First-principles data

## tetragonal Sr2Ir3CuGa4 intermetallic (space group P-4m2), (1 0 0) surface plane, terminated by SrIrCuGa2 over SrIr2Ga2
r2SCAN meta-GGA results
work function: 3.5 eV

## Sc4HfAg3 (space group P4/mmm), (100) surface, ending in HfAg2 (out of HfAg3) over 4 Sc
r2SCAN meta-GGA results
work function: 3.7 eV